Task: estimate the DFT-PBE result for orthorhombic Co1 Ni1 Pt2 (No. 65) ((100) biaxial strain, ε = +1.5%) (remark: not the ground state).
Answer: calculated band-gap energy 0.0 eV